DFT results

According to r2SCAN+U+rVV10, Cs2LiMnCl6 (I4/mmm) has a heat of formation of -1.90 eV atom⁻¹. According to r2SCAN+U, NaLaCoWO6 (No. 4) has a heat of formation of -2.53 eV atom⁻¹. According to DFT (r2SCAN), Li3CoMnO5 (No. 12) has a heat of formation of -2.04 eV atom⁻¹. According to hybrid DFT (HSE06), AgBe3AlTe5 (No. 1) has a heat of formation of -0.47 eV atom⁻¹. At the r2SCAN+U level, Sr3Bi2Fe2O9 (No. 39) shows a heat of formation of -2.19 eV atom⁻¹. At the DFT (r2SCAN) level, LiAlSBr2 (No. 156) shows a heat of formation of -1.36 eV atom⁻¹. According to r2SCAN+rVV10, LaTh2PS4 (No. 19) has a heat of formation of -2.24 eV atom⁻¹. At the r2SCAN+rVV10 level, Cu2Mn3Te4 (No. 111) shows a heat of formation of -0.34 eV atom⁻¹. At the r2SCANh level, LiBaP (No. 194) shows a heat of formation of -1.13 eV atom⁻¹. According to DFT-PBE, Li4EuTe3 (R-3m) has a heat of formation of -1.21 eV atom⁻¹. At the DFT (r2SCAN) level, GdFe2Ni3 (No. 191) shows a heat of formation of -0.19 eV atom⁻¹. At the DFT (r2SCAN) level, Mn3GaB (No. 221) shows a heat of formation of -0.14 eV atom⁻¹.